DFT results

| Crystal | Symmetry | Case | Theory | Remark | Result |
|---|---|---|---|---|---|
| LiCu2VS4 | P-42m, #111 | - | LAK | doubtful | hole effective mass (harmonic mean over directions) 0.926 m_e |
| InGaAl2O6 | Cm, #8 | Pb_In defect, sublattice concentration 1/4 | LDA | - | net spin magnetisation per cell 0.926 μ_B; largest on-site spin moment 0.412 μ_B |
| InGaZnO4 | R3m | - | GGA-PBEsol | - | mean atomic volume 11.6 Å³/atom |
| Ga4TeSe3 | P2/m, #10 | free-standing 2D crystal, layer number N = 1 | PBE+D3(BJ) | - | avg. NN distance rNN 2.491 Å; thickness d from the bottommost to the topmost atom 5.003 Å; cell parameter a 3.860 Å; unit cell dimension b 6.659 Å |
| P | - | Sb substituting for P in a sheet, under +0.8% of biaxial strain in its plane, 6.25% Sb | r²SCAN | doubtful | EA 3.99 eV |
| K2PtCl6-type Rb2WCl6 | - | V_Rb^0 defect, 36 atoms per supercell | r2SCAN+SOC | doubtful: the average over energy may be far from the value at the Fermi level itself, and can even change the other way | electronic density of states near the Fermi level (within about 0.4 eV) 0.654 states/eV per atom |
| 4H-gold | - | (0001) face, film thickness 16.8 Å | SCAN | - | electronic density of states near the Fermi level (within about 0.2 eV) 0.296 states/eV per atom |
| SrCuZnGe2 | I-4m2, #119 | (100) face, film thickness 4.2 Å | GGA-PBEsol | - | theoretical band-gap energy 0.00 eV |
| Mg3Zn2O5 | R-3m, #166 | - | GGA-PBE | - | theoretical band-gap energy 2.70 eV |
| VTiO4 | Cmmm | - | LDA | - | magnetization M 0.17 μB per atom |
| In3GaN3As | Cm | C substituting for N (site 2 of 3), under +1% of biaxial strain in the (11-20) plane (on the ordered crystal's own axes), 1 in 12 | r2SCAN+rVV10 | doubtful | substitution energy 1.76 eV |
| In2PSb | P3m1 | (11-20) surface, 4.4 Å film | PET-OMat-S+D3(BJ) (machine-learned potential) | - | surface energy 0.48 J m⁻² |